Computed values

## gas-phase protolysis Ni(CH2CHCH2)Cp + PH3 → Ni(CH2CHCH2)(PH2) + CpH
transition-state theory with Eckart tunneling on r2SCAN-D4//ωB97X-D3(BJ) results
remark: the same calculation in ωB97M-V missed its lab check on rates
log₁₀ of the rate coefficient in cm³ molecule⁻¹ s⁻¹ at 100 °C in the high-pressure limit: -26.5
log₁₀ of the rate coefficient in cm³ molecule⁻¹ s⁻¹ at 200 °C in the high-pressure limit: -22.4
log₁₀ of the rate coefficient in cm³ molecule⁻¹ s⁻¹ at 300 °C in the high-pressure limit: -20.4
log₁₀ of the rate coefficient in cm³ molecule⁻¹ s⁻¹ at 400 °C in the high-pressure limit: -19.3

## amorphous 3:2:1 indium-gallium-zinc oxide, Ga atom (bonded to 4 O; 3.01 Å from the defect) at an O vacancy (charge 0; the missing O was bonded to 3 In; nearest metals In at 1.7 Å, In at 2.0 Å, In at 2.3 Å, Ga at 3.0 Å and Ga at 3.5 Å)
r²SCAN results
remark: such values missed their lab check; a learned potential made the glass
NQCC C_Q for Ga-71: -14.4 MHz
quadrupole asymmetry parameter η: 0.47

## amorphous In2O3, O atom (neighbours In at 2.15 Å (which has 5 O), In at 2.16 Å (6 O), In at 2.18 Å (6 O), In at 2.42 Å (5 O); 2.75 Å from the defect) at an O vacancy (charge 0; the missing O was bonded to 4 In; nearest metals In at 1.8 Å, In at 1.9 Å, In at 2.2 Å, In at 2.9 Å and In at 3.5 Å)
LAK with a full core hole on r2SCAN geometries results
remark: such values missed their lab check; a learned potential made the glass; it may ionize in a larger cell
O K-edge XAS onset shift vs. the same atom in the defect-free structure: -0.31 eV
O K-edge XAS spectral centroid relative to that of the same atom in the absence of the defect: 0.03 eV

## VN [P-6m2], Si_{V} center, rich limits set by the pure elements or spontaneous vacancies, ignoring other compounds
r²SCAN results
remark: not checked against measurements
Si impurity formation energy in the V-rich limit, referenced to bulk Si: 4.03 eV
Si impurity formation energy in the N-rich limit, referenced to bulk Si: 1.32 eV

## bare a-Al₂O₃, C atom (in C2H3O2; bonded to 3 H and C) of reacted acetic acid (split into C2H3O2 (on Al) and H (on O)), coverage 0.90 per nm²
r2SCAN on r2SCAN+rVV10 geometries results
remark: one small patch, and a learned potential made the glass; other products may be lower
ground-state q_Bader(C): 0.06 e
QTAIM charge of C in the presence of the core hole, including the hole's charge: -1.12 e
Bader electron gain ΔN of the adsorbate in response to core ionization (overestimates the transferred charge): 0.08

## α-cristobalite SiO₂(101) surface with 4.9 single silanol groups/nm², reaction O-H* + Sn(iPr)(NMe2)3 → O-Sn(iPr)(NMe2)2* + HNMe2 (first ligand exchange), 1.63 nm² cell
HSE06-D3(BJ)//r2SCAN+rVV10 results
theoretical energy gap of the unreacted thin slab including surface states: 7.75 eV
highest occupied level of the slab relative to the vacuum level before the reaction: -9.20 eV
lowest unoccupied energy level of the starting slab with respect to vacuum: -1.44 eV

## amorphous SiO2 with one OH group to six Si (modelled as Si36O75H6), reaction Si-OH + H2S → Si-SH + H2O of one molecule with one Si-OH bond, at the bond with the lowest transition state found
PBE0-D3(BJ) on r2SCAN+rVV10 geometries results
remark: barely checked against measurements; the glass is a bond-switching model; probably about 0.2 eV too low, to judge by coupled cluster on molecules
activation energy relative to the molecule's lowest-energy state next to the bond: 1.67 eV

## bare Ir(111), band of the bend of CH bonded to two C, Ir and Pt (mixed with the C-C stretch of CH bonded to two C, Ir and Pt; C-C stretch of C bonded to three C and Pt; the highest in wavenumber of 5 such; one mode per cell) at the reacting site after the step Pt(MeCp)Me3 → C9H15Pt* + H* (Pt(MeCp)Me3 dissociates at a C-H bond of the ring's methyl), 1.0 nm² cell
rev-vdW-DF2 results
remark: such values missed their lab check in r2SCAN+rVV10; the product may have lower forms
harmonic frequency: 1273 cm^-1